First-principles data

## LiMn3Ni4O12 (space group Im-3)
PBE+U results
volume: 9.9 Å³/atom